First-principles data

| formula | case | method | Bader charge of the reacting Si atom at the transition state [e] | Bader charge of the reacting N atom at the transition state [e] | Bader charge of the reacting C atom at the transition state [e] | Bader charge of the reacting F atom at the transition state [e] |
|---|---|---|---|---|---|---|
| α-cristobalite SiO₂(101) with 4.9 ≡Si-OH per nm² (one OH per surface Si bearing it) | etch step (*NH)(*O)2SiF + CH3F(g) → (*O)2SiF2···*NH(CH3) (CH3F adding across the Si-N back bond; NH in place of one of the site's O neighbours), lateral cell area of 1.63 nm² | r2SCAN+rVV10 | 3.35 | -1.79 | 0.15 | -0.77 |